crystal  space group  case  theory  result  experiment
AlTiNbO6  P42nm, no. 102  -  r2SCAN meta-GGA  average volume per atom 10.3 Å3/atom  -
TiMn2Ga5  I4/mmm, no. 139  -  r2SCAN meta-GGA  heat of formation -0.31 eV per atom  -
(10-1) CaAs2P surface  P-1, no. 2  -  r2SCAN+rVV10  electron work function 4.86 eV  -
KFeTi3O8  Cm, no. 8  -  spin-polarised G0W0 from HSE06  separation between the conduction band edge and the lowest unoccupied d level in G₀W₀ starting from HSE06 0.00 eV  -
BaSi2B2O8  Pnma, no. 62  -  r2SCAN meta-GGA  shear modulus G 60 GPa; elastic modulus 142 GPa  -
(001) ZrTa3C4 surface  I4/mmm, no. 139  -  r2SCAN meta-GGA  surface energy σ 1.68 J m-2  -
CaPd5  P6/mmm, no. 191  -  r2SCAN meta-GGA  density 8.85 g/cm^3; energy relative to competing phases 8 meV atom⁻¹; cohesive energy of the solid 4.14 eV per atom; electronic density of states at the Fermi level N(EF) 0.89 per eV per atom  -
Mg5Se4S  I-4  -  the RPA on the bulk modulus (on r2SCAN's orbitals)  RPA bulk modulus 52.4 GPa  -
Cd5Te4S  P3m1  -  r2SCAN+rVV10  B0 45 GPa  -
double perovskite Ba2MgMoO6  -  -  r2SCAN meta-GGA  B0 135 GPa  -
zinc-blende AlP  F-43m, no. 216  -  diffusion Monte Carlo on cohesion (with LDA's fixed nodes)  E_coh (DMC) 4.19 eV per atom  cohesive energy 197.6 kcal/mol, or 4.284 eV per atom (atomization energy per formula unit)
NdTh5  P4/mmm, no. 123  -  r2SCAN meta-GGA  heat of formation 0.02 eV per atom  -
Ni2GaAs  P21/c  (010) surface, no spin  r2SCAN meta-GGA  electron work function 4.71 eV  -
(110) NaLa(CO3)2 surface  Pmc21, no. 26  -  r2SCAN+rVV10  surface energy σ 0.72 J m-2  -
(001) CdSnSbP surface  I212121, no. 24  -  r2SCAN+rVV10  ionization potential 5.08 eV  -
Ca3BN3  P4/mmm  -  r2SCAN meta-GGA  density 2.82 g/cm^3; energy relative to competing phases -53 meV atom⁻¹; cohesive energy of the solid 5.10 eV per atom  -